Calculated properties

PET-OMAD-S (machine-learned potential) predicts that Mg2HgZn2Te5 (space group R3m) (+4.5% [0001]/[11-20] shear strain) has a frequency of the lowest Γ-point optical mode (negative values denote imaginary frequencies) of 15.90 cm-1.

DFT-PBEsol predicts that SrYZn2Ga2 (space group P-3m1) has a formation enthalpy of -0.52 eV per atom.

GFN1-xTB (tight binding) gives TaSi5C6 (space group P3m1) an atomic volume of 11.7 Å^3/atom.

PET-MAD-S 1.6 (machine-learned potential) gives B5P3Sb2 (space group R3m) (remark: without LO-TO splitting) a highest optical phonon frequency at Γ of 803 cm-1.

DFT-PBEsol gives VMoO2 (space group R-3m) (remark: without LO-TO splitting) a highest optical phonon frequency at Γ of 625 cm-1.

r2SCAN0 gives MgV2S4O2 (space group Cm) a calculated band gap of 1.53 eV.

DFT (LDA) predicts that WTiS3Te (space group P3m1) has a magnetization M of 0.00 Bohr magnetons per atom.

DFT-PBEsol predicts that stannite-type copper zinc germanium selenide has a unit-cell edge length a of 5.562 Å, a unit-cell edge length c of 11.10 Å, a ρ of 5.620 g cm⁻³ and a mean nearest-neighbour (NN) spacing of 2.389 Å. Experiment gives it a = 5.606 Å (reported as stannite, Cu/Zn disorder likely, X-ray diffraction) and a density of 5.54 g/cm³ (tetragonal stannite, calculated from X-ray cell).

WC gives B4P2NSb (space group P-4m2) an average DOS within approximately ±0.2 eV of the Fermi level of 0.071 states/eV per atom.

DFT-PBEsol predicts that Rb3RhH6 (space group Fm-3m) has a me* of 0.53 m_0.

SevenNet-0 (machine-learned potential) predicts that LiAgBiAsO6 (space group R3) has an atomic volume of 13.6 Å^3/atom.

DFT-r2SCAN gives Ca2CuO2I (space group R-3m) a frequency of the lowest Γ-point optical mode (negative values denote imaginary frequencies) of 68.76 cm-1, an average lattice thermal conductivity at room temperature of 5.472 W m-1 K-1, a basal-plane (⊥ c) lattice thermal conductivity at room temperature of 6.273 W m-1 K-1, a c-axis phonon thermal conductivity κph at room temperature of 3.870 W m-1 K-1 and a directionally averaged lattice thermal conductivity at room temperature without isotope scattering of 5.524 W m-1 K-1.